When an O atom (bonded to 3 In at 2.02 to 2.10 Å) in InGaZnO₄ in a low-density amorphous state at 5.24 g/cm³ (melt-quench model no. 4, without defects) is calculated with LAK on r²SCAN geometries (remark: such values missed their lab check; a learned potential made the glass), the quadrupole coupling C_Q of ¹⁷O is 4.05 MHz.